compound & symmetry & functional & result \\
\hline
BaCd2Bi2 & I4/mmm & r2SCAN & ρ 7.89 g/cm³; formation energy with respect to competing phases 30 meV per atom; cohesive energy (E$_{coh}$) 2.28 eV per atom; electronic density of states at the Fermi level N(E$_F$) 0.06 per eV per atom \\
HfS$_4$V$_2$ & P2$_1$2$_1$2, #18 & r2SCAN & max. atomic moment 2.13 μ_B; μ$_{0M}$ 0.00 T; E(lowest non-FM order) − E(FM) -272 meV per magnetic atom \\